orthorhombic NiSrBaH4 in Cmcm, #63; LDA (remark: doubtful: it includes the strain energy of another functional's geometry); excess enthalpy over a mechanical mixture of I4/mmm Sr2NiH4 and I4/mmm Ba2NiH4: 8.012 meV/atom